Computed values

| crystal | symmetry | system | theory | remark | result |
|---|---|---|---|---|---|
| KSiBO4 | #82 | - | DD-r²SCANH | - | excess of the least direct gap over the band gap by DD-r2SCANH 0.00 eV |
| KPd4F4 | #65 | - | r2SCAN | the magnetic order is undecided | net moment 0.43 μB per atom |
| Ba3SiO5 | #140 | gap: G0W0, wavelength: 589, thickness: 500 | r2SCAN | - | computed Kane energy of the transition across the least direct gap 0.00 eV |
| Li3CuI4 | #215 | - | HSE06 | - | computed least direct gap 4.20 eV |
| Sr2SeI2 | #164 | - | PBE | - | volume 43.0 Å³ per atom |
| CuCrF6 | #2 | - | HSE06 | - | largest atomic moment 1.62 μB; magnetisation 0.34 T |
| Ti2NbCu | P4/mmm | - | r²SCAN+rVV10 | - | density 6.69 g/cm³; energy above competing phases 81 meV/atom; cohesive energy 5.19 eV/atom; states at Fermi level 1.19 per eV per atom |
| FeF4 | #63 | - | r²SCAN+U | - | largest atomic moment 3.21 μB; magnetisation 0.00 T; lead of parallel spins over the best other order -61 meV per magnetic atom |
| DyRhBi | #62 | - | r2SCAN | - | energy of formation -0.81 eV per atom |
| LaF3 | P63/mmc | - | r²SCAN+rVV10 | - | net moment 0.00 μB per atom |
| ThCuGa | #109 | - | r2SCAN | - | volume 21.2 Å³ per atom |
| Cu2Sb-type Fe2As | - | - | PBE | - | density 8.06 g/cm³; energy above competing phases 82 meV/atom; cohesive energy 4.33 eV/atom; states at Fermi level 1.02 per eV per atom |
| stephanite (Ag5SbS4) | - | - | r²SCAN+rVV10 | - | net moment 0.00 μB per atom |
| Cs2CuAuCl6 | #139 | - | HSEsol | - | volume 27.9 Å³ per atom |
| NaC6 | P63/mmc | compare: mixture | RPBE against the same mixture | - | energy in RPBE above the mixture of its competing phases 62 meV per atom |
| Cs3Li3TeSe2 | #59 | - | HSEsol | - | net moment 0.00 μB per atom |